DFT results

compound & symmetry & case & theory & remark & result \\
\hline
Br adsorbed on clean Ag(100), coverage 12.0 nm⁻² & - & 1.33 nm² cell & r2SCAN+rVV10 & a rebuilt layer, which a real surface needn't reach; from a provisional projection & mean Br-Ag ICOHP (added Br bonded to 4 Ag) -0.90 eV; mean Br-Ag bond order ICOBI (added Br bonded to 4 Ag) 0.16 \\
monoclinic HfO₂ & - & Ruᵢ center, charge +3, spin 1/2, about Ci symmetry, nucleus: Ru with 6 O at 1.98 to 2.18 Å and 2 Hf at 2.58 Å, part of the defect and with the most spin & DD-PBE0 on HSE06 geometries & transition-metal guests' couplings missed their lab check; the orbital term is left out, and may be large & isotropic ¹⁰¹Ru hyperfine coupling a 83.3 MHz; axial ¹⁰¹Ru hyperfine coupling b (A∥ = a + 2b) 35.3 MHz \\
step from cyclo[C(C)CHCHCHCH]* and O* (initial state) to cyclo[C(C)CCHCHCH]* and OH* (final state) on the Rh(111) facet & - & - & optB88-vdW//rev-vdW-DF2 & the same calculation in rev-vdW-DF2 missed its lab check & activation barrier from the separately adsorbed reactants 1.74 eV \\
amorphous Ga₂O₃ & - & Ga atom (neighbours O at 1.83, 1.86, 1.88 and 1.89 Å; nearest metal Ga at 2.85 Å; 1.79 Å from the defect) at an O vacancy (charge +1; the missing O was bonded to 3 Ga; nearest metals Ga at 1.8 Å, Ga at 1.8 Å, Ga at 1.9 Å, Ga at 3.4 Å and Ga at 3.5 Å) & HSE06 on r2SCAN geometries & a learned potential made the glass; this form is never the stable one in HSE06 & net s spin on the atom (in its PAW sphere) 0.002 electrons; net p spin on the atom (in its PAW sphere) 0.005 electrons; net d spin on the atom (in its PAW sphere) 0.006 electrons \\
H₂O/α-cristobalite SiO₂(101) with 4.9 OCH₃ nm⁻² & - & coverage 0.61 per nm², intact & ωB97M-V//r2SCAN+rVV10 & not checked against measurements; at best metastable, as a reacted form is lower in r2SCAN+rVV10 & adsorption energy (negative if bound) -0.44 eV \\
wurtzite GaN & P63mc & vacancy of Ga, charge -2, spin 1/2, about Cs symmetry, nucleus: Ga with 4 N at 1.94 to 1.96 Å, 4.74 Å from the atom with the most spin, mean of 2 alike & r2SCAN on HSE06 geometries & the isotropic part lacks core polarization; in a test radical the isotropic part was over 25% off the all-electron value & isotropic ⁶⁹Ga hyperfine coupling a 3.33 MHz; axial ⁶⁹Ga hyperfine coupling b (A∥ = a + 2b) 2.04 MHz \\
the gas-phase ion-pair formation e⁻ + WO2(OMe) → WO2⁻ + OCH3⁺ (rearranged) + e⁻ & - & - & ωB97M-V//ωB97X-D3(BJ) & not checked against measurements & thermochemical threshold energy at 0 K 9.85 eV \\
amorphous InGaZnO4 of low density (5.53 g/cm³) & - & Ga atom (neighbours O at 1.84, 1.85 and 1.86 Å; nearest metal Zn at 3.15 Å; 1.89 Å from the defect) with the most spin in its sphere at an O vacancy (charge +1; the missing O was bonded to 2 In and 1 Ga; nearest metals Ga at 1.9 Å, In at 1.9 Å, In at 2.5 Å, Zn at 3.2 Å and In at 3.5 Å) & LAK on r2SCAN geometries & a learned potential made the glass; this form is never the stable one in HSE06 & net s spin on the atom (in its PAW sphere) 0.053 electrons; net p spin on the atom (in its PAW sphere) 0.066 electrons; net d spin on the atom (in its PAW sphere) 0.014 electrons \\
NiPd₂Te₂ & Ibam & r2SCAN structure, axes c < a < b & r2SCAN + Boltzmann transport with a constant mean free path & this method missed its lab check; the mean Hall coefficient's sign depends on the scattering that is assumed; the bands' parts of the mean Hall coefficient nearly cancel, so unequal scattering could change even its sign & ordinary weak-field Hall coefficient at 295 K (negative if electron-like) (field along a) 2.51 ×10⁻¹⁰ m³/C; ordinary weak-field Hall coefficient at 295 K (negative if electron-like) (field along b) -3.81 ×10⁻¹⁰ m³/C; ordinary weak-field Hall coefficient at 295 K (negative if electron-like) (field along c) -1.48 ×10⁻¹⁰ m³/C; ordinary weak-field Hall coefficient at 295 K (negative if electron-like) (averaged over directions) -0.926 ×10⁻¹⁰ m³/C \\
Si₀.₅Ge₀.₅(100)-2×1 with 1 ML of H (one on every dimer atom) & - & surface Ge atom (bonded to Si and 3 Ge; 1.2 Å below the surface's top heavy atom; one of 3 alike) & HSE06 ΔSCF on r2SCAN+rVV10 geometries & one random arrangement of the alloy; a 3p hole stands in for the 3d one & core-level Ge 3d5/2 binding energy (from the vacuum level, calibrated to one measured line) 33.69 eV; core-level Ge 3d5/2 binding-energy shift (relative to the substrate's own line) 0.01 eV \\
wurtzite AlN alloyed with Zn and Ge at 25% and 25% of the cation sites, respectively & - & stress-free, one quasi-random Al24Zn12Ge12N48 cell & DFT-LDA & the same calculation in r2SCAN+rVV10 missed its lab check & optical permittivity perpendicular to c 5.31; optical permittivity along c 5.53 \\
aqueous-phase deprotonation step [GeCl₂(OH)₂(H₂O)] → [GeCl₂(OH)₃]⁻ + H⁺ & - & - & r2SCAN-D4/SMD//B3LYP-D4 with no outer waters and a literature proton hydration energy & the same calculation in ωB97M-V/SMD missed its lab check; the method's mean absolute error on like measurements is 4.0 log units & pKa at 25 °C -2.6 \\
reaction Ir(acac)3* → Ir(acac)2* + acac* on Ir(111) precovered with 3.7 NH per nm² & - & 1.61 nm² cell, acac: acetylacetonate & RPBE//rev-vdW-DF2 & the search may have missed a lower arrangement of the layer; the reactant is unbound in this method, so this means little & activation barrier from the adsorbed reactant 4.27 eV \\
reaction [NbO(OH)₃(H₂O)₂] + C₆H₆O₂ ⇌ [NbO(C₆H₅O₂)(OH)₂(H₂O)] + 2 H₂O in aqueous solution & - & ligand, in any protonation state: catecholate & r2SCAN-D4/SMD//B3LYP-D4 with 12 explicit outer waters & not checked against measurements, and ωB97M-V/SMD's mean absolute error on binding constants is 1.8 log units & log10 of the equilibrium constant at 25 °C 5.0 \\
β-Si₃N₄(0001) with 6.0 NH₂/nm² and 6.0 NH/nm² & - & band of the rock of CH2 bonded to C and Si (mixed with the bend of NH bonded to two Si; rock of CH2 bonded to two C; the lower in wavenumber of 2 such; one mode per cell) at the reacting site after the step N-H* + Si(nPr)Cl3 → N-Si(nPr)Cl2* + HCl, 1.5 nm² cell & r2SCAN+rVV10 & not checked against measurements; the product may have lower forms; less sure, as it couples to atoms that were held & infrared intensity (per cell, field normal to the surface) 9.2 km/mol \\
3C-SiC & F4̄3m & Li(C) center, charge +3, Li relaxed off the site, like an interstitial beside a vacancy & r²SCAN & - & distance from Li to Si (the 7th nearest Si among the neighbors of Li and of its starting site) 3.76 Å; stretching force constant between Li and Si (the 7th nearest Si among the neighbors of Li and of its starting site) 0.0 eV/Å² \\
Si & - & Cdᵢ center, net spin 0 μB at charge +2 and 1 μB at charge +1 & HISS & one charge is never the lowest (negative U) & mass-weighted displacement ΔQ between the charge states (+2/+1) 0.29 amu^½ Å; largest displacement of an atom between the charge states (+2/+1) 0.01 Å \\
reaction AlH(CH3)2* → AlH(CH3)* + CH3* on Al/Ni-terminated NiAl(110) precovered with 8.5 CO per nm² & - & 0.94 nm² cell & harmonic transition-state theory on optB88-vdW//rev-vdW-DF2 & the same calculation in rev-vdW-DF2 missed its lab check on clean surfaces' barriers; any barrier to entering the layer is left out & log10 of the reaction probability per collision from the gas (300 °C, if the layer doesn't block it) -3.0 \\
isolated Li⁰–Ar⁰ atom pair & - & lowest electronic state found, spin-unrestricted & scalar-relativistic r2SCAN & - & expectation value of S² (0.05 Å apart) 3.75; expectation value of S² (0.07 Å apart) 3.75; expectation value of S² (0.1 Å apart) 3.75; expectation value of S² (0.125 Å apart) 3.75; expectation value of S² (0.15 Å apart) 0.75; expectation value of S² (0.2 Å apart) 0.75 \\
gaseous SiHCl2 & - & name: dichlorosilyl radical & r2SCAN-D4//ωB97X-D3(BJ) & - & adiabatic ionization energy 7.93 eV \\
Si dangling bond (backed by two Ge and one O) with added H near the interface of HfO2/SiO2 on Si0.75Ge0.25(001) strained to Si & - & 0.4 Å into the Si0.75Ge0.25 from interface 4, the lower (001) face of Si0.75Ge0.25 against SiO2 & r²SCAN & one site in one model; a lower structure may be missing; the same calculation in HSE06 missed its lab check & binding energy (positive if bound) relative to interstitial H 6.6 Å into the Si0.75Ge0.25 (Fermi level at the VBM of Si0.75Ge0.25) 2.57 eV; binding energy (positive if bound) relative to interstitial H 6.6 Å into the Si0.75Ge0.25 (Fermi level at mid-gap of Si0.75Ge0.25) 2.85 eV; binding energy (positive if bound) relative to interstitial H 6.6 Å into the Si0.75Ge0.25 (Fermi level at the CBM of Si0.75Ge0.25) 2.50 eV \\
pseudomorphic Pt on Fe(100) & - & - & GGA-PBEsol & the same calculation in r2SCAN+rVV10 missed its lab check on wetting; the program warned about an electronic state & binding energy per atom of the first monolayer against free atoms (positive if bound) 7.12 eV; energy per atom to bury the first monolayer under the substrate's top layer 0.45 eV \\
alpha-Al₂O₃ & R3̄c & Rh(Al) center, in its lowest form at each charge & HSE & the supercell may bias an open shell's anisotropy; not checked against measurements & transition level above the valence band top at a hydrostatic volume change of -1.5% (+1/0) 1.606 eV; transition level above the valence band top at a hydrostatic volume change of +1.5% (+1/0) 1.601 eV; transition level above the valence band top at -2% biaxial strain in the (001) plane (+1/0) 1.548 eV; transition level above the valence band top at +2% biaxial strain in the (001) plane (+1/0) 1.437 eV; transition level above the valence band top at -1% strain under uniaxial stress along [100] in the most favourable orientation (+1/0) 1.598 eV; transition level above the valence band top at +1% strain under uniaxial stress along [100] in the most favourable orientation (+1/0) 1.582 eV \\
Lu,Ta co-doped antipolar orthorhombic Pbca Hf₀.₅Zr₀.₅O₂ with 3.12% Lu and 3.12% Ta on the cation sites & - & stress-free, one quasi-random Hf15Zr15LuTaO64 cell & GGA-PBEsol & not checked against measurements & energy relative to the polar Pca21 phase -14.2 meV per formula unit \\
the fcc Ir(111) / one sheet of h-BN / fcc Ir(111) junction & - & listed from the bottom up, matched at 13:16:13 surface cells, strained by up to 1.2%, each crystal's close-packed rows turned from the last one's by 14° then 14°, the two leads twinned, taking the sheet's zigzag rows & r2SCAN+rVV10 & an idealized interface & net Bader charge per area of the lower Ir -0.1 e/nm²; net Bader charge per area of the h-BN 0.1 e/nm²; net Bader charge per area of the upper Ir -0.1 e/nm² \\
wurtzite AlN with 8.33% Sc on the cation sublattice & - & (0001) film at 0% biaxial strain, one quasi-random Al44Sc4N48 cell, single domain & r2SCAN+rVV10 & not checked against measurements & piezoelectric constant d33,f of a clamped film (along its normal) 5.30 pm/V \\
HfAl & Cmcm & stoichiometric crystal & RPBE + transition-state theory with r2SCAN vibrations & the same calculation in r2SCAN missed its lab check on diffusion in compounds; a lower path may exist & Arrhenius activation energy at 300 °C of the net-transport (not tracer) diffusivity of whole formula units (along b) 4.65 eV; log10 of the net-transport (not tracer) diffusivity of whole formula units in cm²/s at 100 °C (along b) -62.4; log10 of the net-transport (not tracer) diffusivity of whole formula units in cm²/s at 300 °C (along b) -40.5; log10 of the net-transport (not tracer) diffusivity of whole formula units in cm²/s at 400 °C (along b) -34.5 \\
Cu(111) (clean surface) & - & Br atom (bonded to B, and to Cu of the surface; one of 3 alike) of intact adsorbed BBr3, coverage 1.14 per nm² & PBEsol ΔSCF on r2SCAN+rVV10 geometries & its lab check passed, but had no case like this; at best metastable, as a reacted form is lower & core-level Br 3d5/2 binding energy (from the Fermi level, calibrated to one measured line) 69.37 eV \\
*CH₂OH → *CH₂ + *OH on β-Mo₂N(001) (Mo/N-terminated) & - & - & r2SCAN+rVV10//rev-vdW-DF2 & not checked against measurements; the program warned about an electronic state & reaction energy (each species adsorbed separately) -1.07 eV \\
gaseous BH3(PH3)⁻ & - & doublet, in loosely held pieces, anion of: trihydrido(phosphine)boron & ωB97X-D3(BJ) & the ion is at best metastable & zero-point energy 1.358 eV; lowest harmonic wavenumber 38 cm-1; highest harmonic wavenumber 2440 cm-1 \\
reaction GeH₂(CO)(g) + e⁻ → GeH(CO)⁻(g) + H(g) & - & - & CCSD(T)//ωB97X-D3(BJ) & not checked against measurements & thermochemical threshold energy at 0 K 1.36 eV \\
bare AlN (101̄0) substrate & - & N atom (bonded to 2 C and Si, and to Al of the surface; one of 2 alike) of intact adsorbed SiMe2(NMe2)2, coverage 1.08 per nm² & r2SCAN ΔSCF on r2SCAN+rVV10 geometries & not checked against measurements; at best metastable, as a reacted form is lower & core-level N 1s binding-energy shift (relative to N bonded to 2 C and Si in gaseous SiMe2(NMe2)2) 1.80 eV; initial-state part of the N 1s shift (relative to N bonded to 2 C and Si in gaseous SiMe2(NMe2)2) 3.21 eV; final-state (screening) part of the N 1s shift (relative to N bonded to 2 C and Si in gaseous SiMe2(NMe2)2) -1.41 eV \\